Simulation summary

MgCd [Pmma], (110) surface, 4.1 Å film | DFT (PBEsol) | work function Φ 3.7 eV